When NbRhP (space group Pnma) is calculated with PBEsol with the coupling to phonons, the Sommerfeld coefficient is 8.96 mJ/(mol K²).

When CaZrAs$_{2}$ (space group R$\bar{3}$m) is calculated with PBEsol with the coupling to phonons, the Sommerfeld coefficient is 1.89 mJ/(mol K²).